First-principles data

At the LC-ωPBE-D3(BJ)/SMD//B3LYP-D4 level, the reaction of H$_2$O$_2$ with WO$_2$(OH)–OWO$_2$OH (model compound for WO$_3$) in water that cleaves the W–O linkage but not the reagent's O–O bond (3 additional explicit H₂O, etchant at 1 mol L⁻¹, path starting with binding of the new group at the metal center) (remark: this method missed its lab check; includes the metal's uptake of water; the metal may hold too few waters; forms with a further bridge, which can be much lower, were left out) shows an activation free energy from the separated reactants to the first transition state (W–O bond formation) at 25 °C of -21.1 kJ mol⁻¹, a G$_{rel}$ of the 1st intermediate (intact bond, new metal-bound group other than H2O, T = 25 °C, referenced to separated reactants) of -36.8 kJ mol⁻¹, a ΔG of TS2 vs. separated reactants (H transfer, 25 °C) of -10.4 kJ mol⁻¹, a G$_{rel}$ of intermediate 2 after coordination of a new non-water ligand to the metal and before bond cleavage (25 °C, reference: separated reactants) of -32.4 kJ mol⁻¹ and a ΔG‡ for W-O cleavage with H transfer via TS3 measured from the separated reactants at 25 °C of -12.7 kJ mol⁻¹.